{"formula": "Sm2Mn2Co15", "sg": "R-3m, no. 166", "xc": "r²SCAN", "ΔH_f [eV per atom]": -0.08}
{"formula": "KFeSe2", "sg": "Cmc21", "xc": "r²SCAN", "ΔH_f [eV per atom]": -0.80}
{"formula": "Sn3SiO5", "sg": "Pnma, no. 62", "xc": "r2SCAN+rVV10", "ΔH_f [eV per atom]": -1.91}
{"formula": "SnVO2", "sg": "Cmcm, no. 63", "xc": "r2SCAN+U+rVV10", "ΔH_f [eV per atom]": -1.81}